Calculated properties

Ru(0001) (clean surface), bis(ethylcyclopentadienyl)ruthenium adsorbed on a full inhibitor layer of butanethiol (bound by BuSH → C4H9S* + ½ H2; 5.7 per nm²), less one molecule per cell,, 1.57 nm² cell; r2SCAN+rVV10; d_min(H_molecule–H_inhibitor) 2.15 Å; height of the precursor Ru atom above the topmost heavy atom of the undisturbed layer 2.0 Å; net QTAIM (Bader) charge of the adsorbed species 0.01 e
Cu(111) (clean surface), bis(ethylcyclopentadienyl)ruthenium adsorbed on a full inhibitor layer of 1-octanethiol (bound by OctSH → C8H17S* + ½ H2; 6.1 per nm²), 1.48 nm² cell; r2SCAN+rVV10; d_min(H_molecule–H_inhibitor) 2.24 Å; height of the precursor Ru atom above the topmost heavy atom of the undisturbed layer 4.0 Å; net QTAIM (Bader) charge of the adsorbed species 0.00 e
amorphous HfO2 film surface with an areal OH density of 6.7/nm², tetrakis(ethylmethylamido)hafnium adsorbed on a full inhibitor layer of acetylacetone (enol) (bound by Hacac + OH* → C5H7O2* + H2O; 3.3 per nm²), 1.19 nm² cell; r2SCAN+rVV10 (remark: crowded by its periodic images; one patch of a glass that a learned potential made); d_min(H_molecule–H_inhibitor) 2.29 Å; height of the precursor Hf atom above the topmost heavy atom of the undisturbed layer 3.4 Å; net QTAIM (Bader) charge of the adsorbed species 0.00 e
W(110) (clean surface), bis(tert-butylimido)bis(dimethylamido)molybdenum adsorbed on a full inhibitor layer of ethanol (bound by EtOH → C2H5O* + ½ H2; 6.7 per nm²), 1.48 nm² cell; r2SCAN+rVV10; d_min(H_molecule–H_inhibitor) 2.20 Å; height of the precursor Mo atom above the topmost heavy atom of the undisturbed layer 3.7 Å; net QTAIM (Bader) charge of the adsorbed species 0.01 e
TiN(100) (clean surface), tricarbonyl(trimethylenemethane)ruthenium adsorbed on a full inhibitor layer of acetic acid (bound by AcOH → C2H3O2* + ½ H2; 5.6 per nm²), 1.78 nm² cell; r2SCAN+rVV10; d_min(H_molecule–H_inhibitor) 2.25 Å; height of the precursor Ru atom above the topmost heavy atom of the undisturbed layer 3.0 Å; net QTAIM (Bader) charge of the adsorbed species 0.00 e